DFT results

| Compound | System | Theory | Remark | N_s↑ − N_s↓ in the atom's PAW sphere [electrons] | p component of the local spin magnetization in the PAW sphere [electrons] |
|---|---|---|---|---|---|
| amorphous InGaZnO4 of low density (5.24 g/cm³) | O atom (neighbours Ga at 1.82 Å (which has 4 O), In at 2.10 Å (4 O), In at 2.12 Å (5 O); 3.36 Å from the defect) at an O vacancy with one H 3.8 Å away (charge 0; as H on metal; the missing O was bonded to 1 In and 2 Zn; the metals nearest to the vacant site are Zn at 1.8 Å, In at 1.9 Å, Zn at 2.1 Å, Zn at 2.5 Å and Zn at 3.2 Å) | LAK on r2SCAN geometries | a learned potential made the glass; this form is never the stable one in HSE06 | 0.006 | 0.057 |